Within PBEsol on HSE06 geometries, a substitutional Ru impurity at the Ga site in zinc-blende gallium phosphide (charge -1, spin 1, about C3v symmetry, nucleus: Ru with 4 P at 2.27 to 2.32 Å, part of the defect and with the most spin) (remark: transition-metal guests' couplings missed their lab check; the ground state is unsure; the orbital term is left out, and may be large) is found to have an isotropic HFCC of ¹⁰¹Ru of 15.0 MHz and a ¹⁰¹Ru anisotropic hyperfine constant b (A∥ = a + 2b) of 14.4 MHz.